First-principles data

compound  space group  system  functional  remark  result
tetragonal Hf2ON2  I4/mmm, #139  oxygen-site carbon  r2SCAN with HSE06 band edges  -  zero-phonon energy for hole capture at a centre of charge -1 2.14 eV; lattice reorganization energy λ (h⁺ capture, initial q = -1) 0.55 eV; mean phonon energy of the q → q + 1 hole-capture transition with q = -1 54 meV; lower-bound Huang-Rhys factor for capture of a hole by the defect with charge -1 10.3; classical barrier for nonradiative hole capture in charge state -1 1.14 eV; free-to-bound emission peak (radiative hole capture, initial q = -1) 1.59 eV
2H-molybdenum disulfide  -  carbon–selenium defect pair (C_S–Se_S)  r2SCAN meta-GGA  C_S–Se_S(-2) has its parts in two layers  binding energy E_b (energy cost of separating the pair) for C_S (q = -2) + Se_S (q = 0) → (C_S-Se_S) (q = -2) 0.03 eV
tetragonal Np2Se5(001) surface  P42/nmc, #137  outermost layer 2 Se, subsurface Np  r2SCAN meta-GGA  -  isotropic part of the surface stress tensor (positive for tension) 0.3 N/m
TeSeO  P21/m  (001) surface, ending in Se over Te  r2SCAN+rVV10  -  surface energy σ 0.2 J/m²
monoclinic K3GdAs2S8(010) surface  C2/c, #15  outermost layer half a plane of K, subsurface KS2, from the bulk band edges  HSE06 hybrid DFT  -  CBM depth below vacuum 2.5 eV
Co2Mn0.25Nb0.75Ga  Fm-3m, #225  configurationally random alloy  r2SCAN meta-GGA  -  volume 13 Å^3/atom
Hf3Si  I4/mmm  (101) surface, ending in Si over Hf  r2SCAN meta-GGA  -  WF 4.1 eV
Rb2PdF6  Fm-3m  interstitial Li, in the growth that favours it most  r2SCAN with HSE06 band edges  further charges may be stable; Its formation energy is below zero at every Fermi level, so either the crystal takes up this defect in bulk, or a competing phase that would limit it isn't listed  defect formation energy ΔH_D,q (q = +1, E_F = E_V) -3.00 eV; defect formation energy ΔH_D,q (q = 0, E_F = E_V) -0.62 eV
orthorhombic CaY2S4(001) surface  Pnma, #62  outermost layer S, subsurface Y  r2SCAN meta-GGA  -  outward relaxation of surface S atoms relative to the slab center -0.04 Å
BaZn(BO3)F  P-6  (11-20) surface, ending in O over O and BaZnBF, from the bulk band edges  HSE06 hybrid DFT  -  CBM depth below vacuum 2.0 eV
Li2CdSiS4  Pmn21  (010) surface, ending in Li2S2 over S, from the bulk band edges  HSE06 hybrid DFT  -  CBM depth below vacuum 2.8 eV
B11 TiAu(001) surface  P4/nmm, #129  outermost layer Au, subsurface Ti  r2SCAN meta-GGA  -  WF 4.8 eV
tetragonal potassium pentafluoroaluminate (K2AlF5)  P4/mmm, #123  (100) face, outermost layer half a plane of K, subsurface 2 F, from the bulk band edges  r2SCAN meta-GGA  -  CBM depth below vacuum -1.4 eV
tetragonal aluminum nitride (AlN)  P42/mnm, #136  aluminum-site silicon  HSE06 hybrid DFT  further charges may be stable  ε(+/−) − E_v 5.10 eV; E_c − ε(+/−) 0.11 eV
trigonal TmAcWO6  P312, #149  actinium-site gadolinium  r2SCAN with HSE06 band edges  further charges may be stable  emission bandwidth at 300 K for electron capture by a center of charge +1 0.72 eV
AgPtO2  P2/m  Ag vacancy, site 1c at 0 0 0.5  r2SCAN with HSE06 band edges  further charges may be stable  ε(0/−) − E_v 0.29 eV; E_c − ε(0/−) 1.37 eV
monoclinic HZO (HfZrO4)  Pc, #7  aluminum–hydrogen defect pair (Al_Zr–H_i), ordered alloy  HSE06 hybrid DFT  -  defect magnetic moment μ in the q = +1 state 1 Bohr magnetons; defect magnetic moment μ in the q = 0 state 0 Bohr magnetons; defect magnetic moment μ in the q = -2 state 0 Bohr magnetons
hexagonal Al7C3N3  P63mc, #186  interchange of one C atom and one N atom, charge: 0  r2SCAN meta-GGA  -  formation energy of a pair of neighbouring anti-site defects -1.68 eV
tetragonal MgNi2O4  I41/a, #88  -  r2SCAN meta-GGA  -  magnetic moment on the nickel atom 0.84 Bohr magnetons; magnetic moment on the oxygen atom 0.06 Bohr magnetons
tetragonal ScTa4C4(310) surface  I4/m, #87  outermost layer Ta, subsurface ScTa2C4  r2SCAN meta-GGA  -  outward relaxation of surface Ta atoms relative to the slab center -0.28 Å
InGaZnO4  P2/m  Li on Zn's site next to a vacancy of In, an ordered alloy  HSE06 hybrid DFT  Li_Zn–v_In(-4) may not be converged; Li_Zn–v_In can rearrange into a lower defect; shallow levels aren't counted  minimum stable charge -4 e
trigonal DyAl3Cl12  P3112, #151  dysprosium-site zirconium  r2SCAN+rVV10 with HSE06 band edges  -  number of unpaired non-4f electrons (q = +1) 0.00; number of unpaired non-4f electrons (q = 0) 1; number of unpaired non-4f electrons (q = -1) 2
orthorhombic BaAu2SnS4  C2221, #20  hydrogen interstitial defect  r2SCAN+rVV10 with HSE06 band edges  -  number of unpaired electrons in the +1 charge state 0.00; number of unpaired electrons in the 0 charge state 1; number of unpaired electrons in the -1 charge state 0.00
hexagonal lanthanum oxide  -  aluminum–oxygen defect pair (Al_La–O_i)  PBE0  -  ε(+/0) − E_v 1.47 eV; ε(0/2−) − E_v 2.38 eV